Simulation summary

| compound | space group | case | theory | remark | result |
|---|---|---|---|---|---|
| zinc-blende SiC | - | Br$_\text{C}$ center, charge +1, no free-carrier scattering, 1e20 defects/cm³ | r2SCAN + T-matrix and Boltzmann transport | this method missed its lab check on dopants that give free carriers | mean phonon-defect scattering rate from the mass change alone (2 THz) 0.45 ns⁻¹; mean phonon-defect scattering rate from the mass change alone (3 THz) 3.1 ns⁻¹; mean phonon-defect scattering rate from the mass change alone (4 THz) 16 ns⁻¹; mean phonon-defect scattering rate from the mass change alone (6 THz) 260 ns⁻¹; mean phonon-defect scattering rate from the mass change alone (8 THz) 110 ns⁻¹; mean phonon-defect scattering rate from the mass change alone (12 THz) 63 ns⁻¹ |
| free-standing α-PbO$_{2}$-type (Pbcn) SnO$_{2}$(001) slab with 6 cation layers | - | indexed on a 4.7 × 5.7 × 5.2 Å cell, 2×1 cell, with 3 HF taken up on each face per 54 Å² cell | r2SCAN+rVV10 | not checked against measurements | mean bond length in cation layer 1 (counted from the surface, mean of both faces) 2.043 Å; mean bond length in cation layer 2 (counted from the surface, mean of both faces) 2.060 Å; mean bond length in cation layer 3 (counted from the surface, mean of both faces) 2.064 Å |
| clean m-HfO$_{2}$(001) | - | Mo atom (bonded to 6 F, and to O of the surface) of intact adsorbed MoF6, coverage 0.95 per nm² | HSE06 ΔSCF on r2SCAN+rVV10 geometries | its lab check passed, but had no case like this; the surface is metastable, as it has a lower form; partly dissociated, with a bond stretched by over 18%; its calibration, in a metal, may not carry over; at best metastable, as a reacted form is lower; a bond of the surface opens; less sure, as electrons probably drifted into a level that the hole pulls down; functionals disagree widely; less sure for a transition metal in a compound | core-level Mo 3d5/2 binding energy (from the vacuum level of the adsorbate-free surface, calibrated to one measured line) 241.36 eV |
| bare W(110) slab | - | I atom (bonded to Si, and to W of the surface; one of 2 alike) of intact adsorbed SiH2I2, coverage 0.88 per nm² | RPBE ΔSCF on r2SCAN+rVV10 geometries | its lab check passed, but had no case like this; at best metastable, as a reacted form is lower | core-level I 3d5/2 binding energy (from the Fermi level, calibrated to one measured line) 619.67 eV |
| bare iridium (111) substrate | - | band of the antisymmetric Mo-O stretch of O bonded to Ir and Mo (one mode per cell) at the reacting site after the step MoO2Cl2 → MoO2Cl* + Cl*, 1.0 nm² cell | PBEsol | not checked against measurements; the product may have lower forms | infrared intensity (per cell, field normal to the surface) 0.0 km/mol |
| wurtzite AlN | P63mc | Hf on Al's site next to Si on Al's site, charge +1, spin 1/2, about C1 symmetry, nucleus: Al with 4 N at 1.86 to 1.89 Å, 3.18 Å from the atom with the most spin | HSE06 | sensitive to the k-mesh | quadrupole coupling eQVzz/h of ²⁷Al -2.03 MHz; field-gradient asymmetry η 0.89; net spin on the atom (in its Voronoi cell) 0.015 electrons; net s spin on the atom (in its PAW sphere) 0.004 electrons; net p spin on the atom (in its PAW sphere) 0.005 electrons; net d spin on the atom (in its PAW sphere) 0.001 electrons |
| Sb substituting for Ti in amorphous TiB$_{2}$ | - | mean over sites | RPBE on r2SCAN geometries | not checked against measurements; a learned potential made the glass | substitution energy (against bulk Sb and bulk Ti) 4.81 eV |
| bare Al(111) slab | - | surface Al atom (bonded to 5 Al, and to C and Zn of the adsorbate; 0.6 Å above the adsorbate-free surface's top heavy atom) beside the adsorbed product of the step ZnEt* → Zn* + Et* (earlier: ZnEt2 dissociates at its bond to Et), coverage 0.91 per nm² | PBEsol ΔSCF on r2SCAN+rVV10 geometries | its lab check passed, but had no case like this; the product may have lower forms | core-level Al 2p3/2 binding energy (from the Fermi level, calibrated to one measured line) 72.56 eV; core-level Al 2p3/2 binding-energy shift (relative to the substrate's own line) -0.09 eV |